Simulation summary

Within r²SCAN, trigonal CaSnO2H2Br2 [#156] is found to have a number of electrons in occupied 5s states per Sn atom of 1.9, a VBM-referenced center of mass of the occupied Sn 5s partial DOS of -4.48 eV, a number of electrons in occupied 5p states per Sn atom of 1.0, a VBM-referenced center of mass of the occupied Sn 5p partial DOS of -3.73 eV, a number of electrons in occupied 2p states per O atom of 5.1 and a VBM-referenced center of mass of the occupied O 2p partial DOS of -3.90 eV. monoclinic HfBa2F8 [#8] was studied in r²SCAN, where its average electron effective mass equals 3.30 m_0.